Simulation summary

We ran ωB97M-V//ωB97X-D3(BJ) on the unimolecular decomposition CoBr(CO)3⁻ → CO + CoBr(CO)2⁻ in vacuum (remark: not checked against measurements; spin-contaminated) and found that its dissociation energy at 0 K is 1.03 eV.
We ran ωB97X-D3(BJ) on gaseous Si(vinyl)F⁺ (doublet, cation of: fluoro(vinyl)silicon) and found that its Si-C distance (center to ligand) is 1.815 Å, its Si-F distance is 1.555 Å and its C-Si-F angle is 118 degrees.
When the gas-phase dissociative ionization e⁻ + SiMe2(tBu) → SiMe2 + tBu⁺ + 2 e⁻ is calculated with ωB97M-V//ωB97X-D3(BJ) (remark: not checked against measurements; unsure, as CCSD(T) disagrees), the thermochemical threshold energy at 0 K is 8.76 eV.
When Sc on Ni's site at the antiphase boundary on (112) in NiAl (Pm-3m) (with a shift of 1/2[11-1]) is calculated with r2SCAN meta-GGA, the Bader charge of Sc (on the site nearest the fault plane) is 1.34 e, the distance from Sc to its nearest atom (on the site nearest the fault plane) is 2.515 Å, the Bader charge of Sc (far from the fault) is 1.27 e, the distance from Sc to its nearest atom (far from the fault) is 2.637 Å and the relaxation volume (far from the fault) is 14.0 Å³.
We ran r2SCAN meta-GGA on F at the symmetric [1-100] tilt grain boundary with (11-22) boundary plane in hcp Ru (substituting for Ru 1.5 Å from the boundary plane, one solute atom per 0.95 nm²) (remark: this method missed its lab check) and found that its segregation energy from a substitutional site in bulk Ru (negative if bound) is -0.21 eV.
We ran DFT (PBEsol) on Pca21-phase ZrO2 doped with 6.25% Y and 6.25% Ga (cation-site basis) and containing 3.12% compensating O vacancies (O-site basis) (stress-free, one quasi-random Zr28Y2Ga2O62 cell, single domain, axis 1 the long one and 3 along the polarization as counted from fluorite) (remark: not checked against measurements) and found that its piezoelectric constant d31 is 5.1 pm/V, its piezoelectric constant d32 is -3.8 pm/V, its piezoelectric constant d15 is -0.1 pm/V and its piezoelectric constant d24 is 14.4 pm/V.
When the aqueous equilibrium [WO3(OH)]⁻ + C6H6O2 ⇌ [WO2(C6H4O2)(OH)(H2O)]⁻ (ligand, in any protonation state: catecholate) is calculated with PBE0-D3(BJ)/SMD//B3LYP-D4 with 12 explicit outer waters (remark: not checked against measurements, and ωB97M-V/SMD's mean absolute error on binding constants is 1.8 log units), the log10 of the equilibrium constant at 25 °C is 4.9.
When Pca2₁ Hf0.5Zr0.5O2 with 3.12% Mg on cation sites, compensated by vacancies on 1.56% of O sites ((111) film at -2% biaxial strain, one quasi-random Zr16Hf15MgO63 cell, uniform polarization reversal with oxygen crossing the cation planes, through Pbcm) is calculated with r2SCAN meta-GGA (remark: the same calculation in r2SCAN+rVV10 missed its lab check; real films switch at far lower fields), the intrinsic coercive field from the path's steepest slope (forward) is 15.5 MV/cm and the intrinsic coercive field from the path's steepest slope (backward) is 16.1 MV/cm.